Calculated properties

MnCr2VO6 [P1, triclinic] | r2SCAN+U | elastic stiffness C45: 2.9 GPa | elastic stiffness C46: 1.7 GPa | elastic stiffness C56: -7.0 GPa
MgPt6Cu [Fm-3m, cubic] | DFT-r2SCAN | elastic stiffness C11: 299 GPa | elastic stiffness C12: 187 GPa | elastic stiffness C44: 97.3 GPa
Al2Te4O11 [P21/c] | DFT-r2SCAN | elastic stiffness C11: 122 GPa | elastic stiffness C12: 18.2 GPa | elastic stiffness C13: 16.1 GPa | elastic stiffness C22: 126 GPa | elastic stiffness C23: 66.4 GPa | elastic stiffness C33: 137 GPa
Ca2MnWN4 [Pmn21, orthorhombic] | DFT-r2SCAN | elastic stiffness C11: 165 GPa | elastic stiffness C12: 78.9 GPa | elastic stiffness C13: 75.6 GPa | elastic stiffness C22: 160 GPa | elastic stiffness C23: 88.8 GPa | elastic stiffness C33: 114 GPa
LaCoRu [Imma, orthorhombic] | DFT-r2SCAN | elastic stiffness C11: 174 GPa | elastic stiffness C12: 68.9 GPa | elastic stiffness C13: 103 GPa | elastic stiffness C22: 110 GPa | elastic stiffness C23: 71.5 GPa | elastic stiffness C33: 155 GPa
PrCo2B2 [I4/mmm, tetragonal] | DFT-r2SCAN | elastic stiffness C11: 319 GPa | elastic stiffness C12: 96.7 GPa | elastic stiffness C13: 83.7 GPa | elastic stiffness C33: 206 GPa | elastic stiffness C44: 80.1 GPa | elastic stiffness C66: 141 GPa
Mg8PtGe2 [C2/m, monoclinic] | DFT-r2SCAN | elastic stiffness C11: 90.1 GPa | elastic stiffness C12: 37.1 GPa | elastic stiffness C13: 29.2 GPa | elastic stiffness C22: 99.5 GPa | elastic stiffness C23: 38.8 GPa | elastic stiffness C33: 104 GPa
beta-V2O5 | r2SCAN+rVV10 | elastic stiffness C46: 4.0 GPa